Computed values

We ran r²SCAN+rVV10 on the etch step F2(g) → F (on a further H) + F (on a further N), with the surface's N-H parted, which frees HF (the first reaction of F2 near the Si-N back bond of (*N)3SiF) on Si3N4 (amorphous, surface F: 4.3 nm⁻², surface NH: 4.3 nm⁻²) (near the site: one N that starts bonded to Si at 1.74, Si at 1.77 and Si at 1.79 Å, 1.16 nm² cell) (remark: its edge-sharing tetrahedra may be unusually reactive; one patch of a glass that a learned potential made; one site of one small amorphous model; the surface is metastable, as it has a lower form) and found that its change in surface-normal dipole per cell with products adsorbed vs. the pre-reaction surface (outward positive) is -0.49 e Å.